Computed values

| crystal | symmetry | system | theory | remark | result |
|---|---|---|---|---|---|
| Ag4CuAl5 | P4/mmm | on the lattice of Ru4CuAl5 | MS-PBEl | - | density of states within about 0.2 eV of the Fermi level 0.279 states/eV per atom |
| tetragonal In2CO | I-42d | - | LDA | - | density of states within about 0.2 eV of the Fermi level 0.142 states/eV per atom |
| tetragonal Ga2Ru2YC | P4/mmm | - | r2SCAN | - | density of states within about 0.2 eV of the Fermi level 0.475 states/eV per atom; Drude plasma energy (mean over directions) 4.141 eV; Drude plasma energy (in the basal plane) 4.058 eV; Drude plasma energy (along c) 4.301 eV; resistivity times mean free path, ρλ (mean over directions) 13.19 10⁻¹⁶ Ω m²; resistivity times mean free path, ρλ (in the basal plane) 13.38 10⁻¹⁶ Ω m² |
| AlB2-type Zn2Sc | - | - | PBEsol | - | density of states within about 0.2 eV of the Fermi level 0.710 states/eV per atom; mean Fermi velocity 4.670 10⁵ m/s |
| orthorhombic AlTi2 | Immm | - | PBEsol+SOC | - | density of states within about 0.2 eV of the Fermi level 0.803 states/eV per atom; mean Fermi velocity 2.458 10⁵ m/s |
| tetragonal V2TiN | P4/nmm | - | PBEsol | - | density of states within about 0.2 eV of the Fermi level 0.761 states/eV per atom; shear modulus (Hill average) 88.05 GPa; Young's modulus (Hill average) 234.2 GPa; elastic constant C11 365.4 GPa; elastic constant C12 178.8 GPa; elastic constant C13 148.8 GPa |
| Mg4RhAu | P4/mmm | - | LDA | - | density of states within about 0.2 eV of the Fermi level 0.270 states/eV per atom |
| L12-ordered CuAu3 | - | -1% biaxial strain in the (110) plane | WC | doubtful: the k-mesh, or the interpolation on it, may be too coarse | density of states within about 0.2 eV of the Fermi level 0.315 states/eV per atom; mean Fermi velocity 8.375 10⁵ m/s |
| L12 Rh3Ta | - | +6.75% shear strain between [110] and [001] | WC | - | density of states within about 0.2 eV of the Fermi level 0.549 states/eV per atom; mean Fermi velocity 5.168 10⁵ m/s |
| triclinic PbSnCd2Ge2P2As2 | P1 | +0.8% biaxial strain in the (100) plane | r²SCAN-L | - | density of states within about 0.2 eV of the Fermi level 0.075 states/eV per atom |
| monoclinic Ta2Nb2CN3 | Pm | - | r2SCAN | - | density of states within about 0.2 eV of the Fermi level 0.406 states/eV per atom |
| trigonal SnSeTe | P-3m1 | +3% biaxial strain in the (0001) plane, other dimensions held | HSE06 | doubtful | density of states within about 0.2 eV of the Fermi level 0.452 states/eV per atom |
| tetragonal FeGa2S4 (iron thiogallate) | P-42m | - | optB88-vdW | not the ground state | density of states within about 0.2 eV of the Fermi level 0.273 states/eV per atom; spin polarisation near the Fermi level -99.97 %; largest spin moment on one atom 3.207 μB |
| orthorhombic AuTa | Cmme | at 20 GPa | LDA | - | density of states within about 0.2 eV of the Fermi level 0.626 states/eV per atom; mean Fermi velocity 5.302 10⁵ m/s |
| rhombohedral Ni3Mo | R-3m | - | LDA | - | density of states within about 0.2 eV of the Fermi level 1.623 states/eV per atom; mean Fermi velocity 2.369 10⁵ m/s; spin polarisation near the Fermi level -36.20 %; largest spin moment on one atom 0.368 μB |
| tetragonal CdPt5P | P4/mmm | - | r2SCAN | - | density of states within about 0.2 eV of the Fermi level 0.403 states/eV per atom |